Computed values

Crystal; Case; Method; Remark; Result
H/Si0.5Ge0.5(100)-(2×1) at a coverage of 1 H per dimer atom; recoil ejection of GeH from the surface, kick 50° from the outward normal at a random open azimuth to the group GeH as a whole, which has 2 Ge-Ge and 1 Ge-Si bonds to the surface and whose Ge lies 1.45 Å below the highest atom, 1.22 nm² cell at 0 K; r2SCAN molecular dynamics; "not checked against measurements; it passes close to another atom; a weaker kick sends it skimming sideways, and might free it in the end"; "threshold recoil energy 8.80 eV; ratio of the threshold recoil energy to the frozen-atom removal energy 1.46"
pristine Mo(100) after an uptake of 10.1 F atoms nm⁻²; recoil ejection of F from the surface, F knocked outward at 0° to the surface normal, no atom higher, 2 F-Mo bonds to the substrate, 0.79 nm² supercell at 0 K; r2SCAN molecular dynamics; "this method missed its lab check on differences between elements' cohesive energies; the fragment may still share charge with the slab where its flight was stopped"; "threshold recoil energy 5.70 eV; ratio of the threshold recoil energy to the frozen-atom removal energy 1.04"
Ge(100)-(2×1), with one Cl on each dimer atom; recoil ejection of GeCl from the surface, kick 25° from the outward normal at a random open azimuth to the group GeCl as a whole, which has 3 Ge-Ge bonds to the surface and whose Ge lies 2.03 Å below the highest atom, 1.28 nm² cell at 0 K; r2SCAN molecular dynamics; "this method missed its lab check on differences between elements' cohesive energies; the threshold for a recoil of one of its atoms alone could be quite different"; threshold recoil energy (at which the Ge leaves as GeCl2) 6.06 eV
reconstructed m-HfO2(001) with S_O substitutions at 0.9 nm⁻², introduced after reconstruction of the bare surface; recoil ejection of S from the surface, S knocked outward at 0° to the surface normal, no atom higher, 3 S-Hf bonds to the substrate, 1.06 nm² supercell at 0 K; r2SCAN molecular dynamics; not checked against measurements; "threshold recoil energy 8.30 eV; ratio of the threshold recoil energy to the frozen-atom removal energy 1.07"
(110) face of In0.5Ga0.5As with no adsorbed species; recoil ejection of Ga from the surface, Ga bound to the surface by 3 Ga-As bonds and 0.84 Å lower than the top atom of the slab, kicked 25° off the outward normal along a random unobstructed azimuth, 1.46 nm² lateral cell, 0 K; r2SCAN molecular dynamics; "not checked against measurements; a weaker kick sends it skimming sideways, and might free it in the end"; "threshold recoil energy 6.93 eV; ratio of the threshold recoil energy to the frozen-atom removal energy 1.18"
fluorinated monoclinic ZrO2(-111) at a coverage of 18.0 F nm⁻²; recoil ejection of O from the surface, O bound to the surface by 3 O-Zr bonds and 1.89 Å lower than the top atom of the slab, kicked 25° off the outward normal along a random unobstructed azimuth, 1.33 nm² lateral cell, 0 K; r2SCAN molecular dynamics; not checked against measurements; "threshold recoil energy 11.1 eV; ratio of the threshold recoil energy to the frozen-atom removal energy 1.17"
α-cristobalite SiO2(101) with 4.9 F per nm², then modified (O replaced by 2 F: 0.6 per nm²); recoil ejection of SiF2 from the surface, SiF2 recoiling as a unit along the outward normal, bound to the surface by 2 Si–O bonds, its Si initially 1.00 Å below the uppermost atom, 1.63 nm² supercell at 0 K; r2SCAN molecular dynamics; "not checked against measurements; the threshold for a recoil of one of its atoms alone could be quite different"; threshold recoil energy (at which the Si leaves as SiF2O) 17.2 eV
pristine Cu(111) after an uptake of 4.6 H atoms nm⁻²; recoil ejection of Cu from the surface, 0 K, 0.66 nm² cell, Cu kicked outward along the normal, 9 Cu-Cu and 2 Cu-H bonds to the surface, 0.91 Å below the topmost atom; r2SCAN molecular dynamics; "this method missed its lab check on differences between elements' cohesive energies; it passes close to another atom"; "threshold recoil energy 5.33 eV; ratio of the threshold recoil energy to the frozen-atom removal energy 1.07"